Computed values

Si(100)-(2×1), with one H on each dimer atom, reaction Si-H* + PH2(tBu) → Si-PH(tBu)* + H2 (PH2(tBu) = (tert-butyl)phosphine), 1.18 nm² cell
functional: HSE06-D3(BJ)//r2SCAN+rVV10
remark: r2SCAN+rVV10 missed its lab check on barriers
barrier height measured from the adsorbed state: 1.86 eV
transition-state energy relative to the separated reactants: 1.41 eV

β-Si3N4(0001) with a mixed termination of 6.0 NH2 nm⁻² and 6.0 NH nm⁻², etch step (*N)2(*NH)SiF + H2O(g) → (*N)2SiF(OH)···*NH2 (H2O adding across the Si-N back bond (to *NH); biaxially strained by -2%), A_cell = 1.44 nm²
functional: HSE06-D3(BJ)//r2SCAN+rVV10 with a CCSD(T) cluster correction
remark: r2SCAN+rVV10 missed its lab check on barriers
barrier height ΔE‡ above the adsorbed pre-reaction complex: 1.99 eV
transition-state energy relative to the separated reactants: 1.58 eV
E_a (reverse): 0.84 eV

α-cristobalite SiO2(101) with 4.9 single silanols per nm², reaction O-Hf(NEt2)3* → O-Hf(NHEt)(NEt2)2* + CH2=CH2 (alkene elimination; following O-H* + Hf(NEt2)4 → O-Hf(NEt2)3* + HNEt2; the grafted Hf is bonded to one O and one OH of the surface), 1.63 nm² cell
functional: RPBE//r2SCAN+rVV10
remark: not checked against measurements
activation energy from an intermediate: 2.36 eV
reverse reaction barrier measured from an intermediate: 1.23 eV